{"compound": "Y5InSe4", "space_group": "I4/m", "method": "r²SCAN+rVV10", "ε_2^inter(0.5 eV)": 25, "ε_2^inter(0.75 eV)": 17, "ε_2^inter(1 eV)": 11, "ε_2^inter(1.25 eV)": 11, "ε_2^inter(1.5 eV)": 13, "ε_2^inter(2 eV)": 9.7}
{"compound": "tetragonal Gd2 Ir1 Pb1", "space_group": "P4/mmm", "method": "DFT (r2SCAN)", "lightness in the CIE L*a*b* color space": 79, "CIELAB a*": -1, "CIELAB b*": 5, "chroma C*": 5}
{"compound": "orthorhombic F7 Ni2 Tl3", "space_group": "Cmmm", "method": "r²SCAN+U+rVV10", "average spin moment per Ni atom including induced moments [μB]": 2}
{"compound": "BaCaAg2Au2", "space_group": "P-3m1", "method": "DFT (r2SCAN)", "product of resistivity and electron mean free path along the least favourable axis [×10⁻¹⁶ Ω m²]": 43.0}
{"compound": "tetragonal Bi1 Br2 O2 Sm1", "space_group": "P4mm", "method": "r²SCAN+rVV10 shifted to the HSE06 gap", "remark": "4f levels left out", "photon energy hν at the 1 per micron onset of direct absorption [eV]": 3.74, "calculated absorption onset energy minus bandgap [eV]": 0.51, "photon energy hν at the 10 per micron onset of direct absorption [eV]": 4.68, "direct absorption coefficient at 589 nm [per μm]": 0.00, "maximum theoretical PV efficiency for a 0.5-micrometer-thick absorber (direct absorption only) [%]": 0.5}
{"compound": "orthorhombic Cs2 Mo1 O1 S3", "space_group": "Pnma", "method": "r²SCAN+rVV10", "calculated smallest direct band-gap energy E_g,dir [eV]": 2.15}
{"compound": "monoclinic Ti(SO4)2·2H2O", "space_group": "P2_1/c", "method": "r²SCAN + SOC", "spin splitting of the valence band [meV]": 0.00, "linear spin-splitting coefficient for holes [eV Å]": 0.00, "spin-splitting energy ΔE (CB) [meV]": 0.00, "conduction-band spin-splitting constant α [eV Å]": 0.00}
{"compound": "orthorhombic Er7 Ni2 Te2", "space_group": "Imm2", "method": "DFT (r2SCAN)", "mean ε2 over 800–2500 nm (interband only, no Drude term)": 26}
{"compound": "monoclinic Ca3 Pd2 Sb4", "space_group": "C2/m", "method": "r²SCAN+rVV10", "unscreened Drude ħω_p [eV]": 2.90, "lowest of the three principal unscreened plasma energies [eV]": 1.92, "lowest plasmon excitation energy [eV]": 13.86, "−Re(ε)/Im(ε) at a wavelength of 633 nm": 0.12, "total solar absorptance of an opaque surface [%]": 52, "T_lum (film thickness 10 nm) [%]": 35}
{"compound": "orthorhombic P1 Y2", "space_group": "Pnma", "method": "DFT (r2SCAN)", "σ_abs/V for a small spherical nanoparticle in water at λ = 400–700 nm [μm²/μm³]": 18, "σ_abs/V for a small spherical nanoparticle in water at λ = 700–1350 nm [μm²/μm³]": 7.2}
{"compound": "orthorhombic I1 La1 Te1", "space_group": "Pmmn", "method": "r²SCAN+rVV10", "mean Bader effective charge Q_B of La [e]": 1.80, "mean Bader effective charge Q_B of Te [e]": -1.15, "mean Bader effective charge Q_B of I [e]": -0.65}
{"compound": "Tl4InSbCl12", "space_group": "P4/mmm", "method": "r²SCAN+rVV10 shifted to the HSE06 gap", "calculated absorption onset energy minus bandgap [eV]": 0.22, "photon energy hν at the 10 per micron onset of direct absorption [eV]": 5.64, "direct absorption coefficient at 589 nm [per μm]": 0.00, "maximum theoretical PV efficiency for a 0.5-micrometer-thick absorber (direct absorption only) [%]": 11.1}
{"compound": "monoclinic Au1 Na3 O6 Zn2", "space_group": "C2/m", "method": "hybrid DFT (HSE06)", "calculated smallest direct band-gap energy E_g,dir [eV]": 3.34, "calculated SOC-corrected band gap [eV]": 3.29, "calculated direct band gap with SOC [eV]": 3.39}
{"compound": "cubic Fe1 H6 Li4", "space_group": "Im-3m", "method": "DFT (r2SCAN)", "H-site field-gradient asymmetry parameter": 0.00, "H NQCC (absolute value) [MHz]": 0.054, "position of the highest-frequency peak in the hydrogen NQR spectrum [MHz]": 0.040}
{"compound": "beta′-gadolinium molybdate", "method": "hybrid DFT (HSE06)", "calculated energy band gap [eV]": 5.1}
{"compound": "orthorhombic Cu1 K2 S4 V1", "space_group": "Fddd", "method": "r²SCAN+rVV10", "pressure derivative of the band gap [meV/GPa]": -1.1, "calculated volume deformation potential of the band gap a_V [eV]": 0.03, "calculated volume deformation potential of the minimum direct band gap [eV]": -0.10, "bulk modulus of elasticity [GPa]": 24.4}